Simulation summary

- a-InGaZnO4 model prepared by cooling at 270 K/ps, Zn atom (bonded to 4 O; 2.47 Å from the defect) at an O vacancy holding two H (charge +2; as one H on metal and a hydroxyl; the missing O was bonded to 1 In, 1 Ga and 2 Zn; nearest metals Ga at 1.8 Å, Zn at 2.1 Å, In at 2.3 Å, Zn at 2.5 Å and Zn at 3.3 Å): LAK on r2SCAN geometries (remark: such values missed their lab check; a learned potential made the glass) QCC C_Q for Zn-67 -19.8 MHz
- amorphous In-Ga-Zn-O (In:Ga:Zn = 3:1:2), Zn atom (bonded to 4 O; 3.54 Å from the defect) at interstitial H (charge -1; as H on metal; nearest metals In at 1.8 Å, Ga at 2.2 Å, Zn at 2.3 Å, In at 3.1 Å and In at 3.3 Å): r2SCAN (remark: such values missed their lab check; a learned potential made the glass; usually not the lowest form at this charge) QCC C_Q for Zn-67 -18.8 MHz, EFG asymmetry parameter η 0.80
- amorphous In-Ga-Zn-O (In:Ga:Zn = 1:1:2), Zn atom (bonded to 5 O at 1.95 to 2.44 Å), defect-free, quenched sample 1: r2SCAN (remark: such values missed their lab check; a learned potential made the glass) QCC C_Q for Zn-67 -20.1 MHz, EFG asymmetry parameter η 0.25
- amorphous In-Zn-O with In:Zn = 1:3, Zn atom (bonded to 4 O at 1.97 to 2.07 Å), defect-free, quenched sample 4: r2SCAN with semicore states (remark: such values missed their lab check; a learned potential made the glass) QCC C_Q for Zn-67 13.3 MHz
- amorphous In-Ga-Zn-O (In:Ga:Zn = 1:1:4), Zn atom (bonded to 4 O; 3.38 Å from the defect) at an O vacancy (charge 0; the missing O was bonded to 1 Ga and 2 Zn; nearest metals Ga at 1.5 Å, Zn at 1.7 Å, Zn at 1.7 Å, Zn at 3.4 Å and Zn at 3.4 Å): LAK on r2SCAN geometries (remark: such values missed their lab check; a learned potential made the glass; the sign means little, as η is near 1) QCC C_Q for Zn-67 16.2 MHz
- amorphous In-Ga-Zn oxide (In:Ga:Zn = 1:3:2), Zn atom (bonded to 4 O at 1.92 to 2.03 Å), defect-free, quenched sample 7: LAK on r2SCAN geometries (remark: such values missed their lab check; a learned potential made the glass) QCC C_Q for Zn-67 25.3 MHz
- amorphous In-Ga-Zn-O (In:Ga:Zn = 5:1:6), Zn atom (bonded to 5 O at 2.01 to 2.17 Å), defect-free, quenched sample 4: r2SCAN (remark: such values missed their lab check; a learned potential made the glass) QCC C_Q for Zn-67 17.2 MHz, EFG asymmetry parameter η 0.29
- amorphous Ga-Zn-O with Ga:Zn = 1:5, Zn atom (bonded to 3 O; to 4 O without the defect; 2.14 Å from the defect) at an O vacancy holding two H (charge +2; as one H on metal and a hydroxyl; the missing O was bonded to 4 Zn; nearest metals Zn at 2.1 Å, Zn at 2.2 Å, Zn at 2.3 Å, Zn at 2.8 Å and Zn at 3.7 Å): HSE06 on r2SCAN geometries (remark: such values missed their lab check; a learned potential made the glass) QCC C_Q for Zn-67 51.2 MHz